DFT results

formula  symmetry  system  theory  remark  result
KZnSO4F  C2/c  -  HSE06  -  average distance from the K site to its 5 nearest neighbors 2.665 Å
trigonal Zr₃C₂  P-3m1  -  r2SCAN  -  bulk resistivity at room temperature 38.7 μΩ cm
rhombohedral Cs₂RbInF₆  R-3  -  PBEsol  -  ΔE_f -2.75 eV/atom
GeSiC2  R3m  +1% uniaxial strain along [0001], other dimensions held  SOGGA11  -  strain energy per atom 1.531 meV atom⁻¹; uniaxial stress σ (positive in tension) 4.401 GPa
monoclinic Sr₄CdHgAs₄  Cm  -  PET-MAD-S 1.6 (machine-learned potential)  -  arithmetic mean of the Voigt and Reuss shear moduli 20.58 GPa; VRH Young's modulus 52.63 GPa; maximum phonon frequency at Γ (simulation cell) 176.6 cm⁻¹; ΔE_mix vs. Cmc21 Sr₂CdAs₂ and Cmc21 Sr₂HgAs₂ 0.243 meV atom⁻¹; VRH Poisson's ratio 0.279; longitudinal wave speed c_L in a polycrystal 3.481 km s⁻¹
tetragonal AuIn₅S₄Se₄  P-42m  lattice parameters set to AgIn₅S₄Se₄ values  DD-r2SCANH  -  computed band gap 1.11 eV
Fe7Ga  I4/mmm  +3% biaxial strain in the (110) plane  PBEsol  without LO-TO splitting  ω_max(Γ) 304 cm⁻¹
trigonal ScAuS₂  P3m1  -  rSCAN  -  computed band gap 1.53 eV